DFT results

With r2SCAN+rVV10, we obtain for Cu3Sn2Sb (P6_3/mmc) a total magnetic moment per atom of 0.00 μB/atom.
With r2SCANh, we obtain for Ga3N2O2F11 (C2/c) a calculated band gap of 4.67 eV.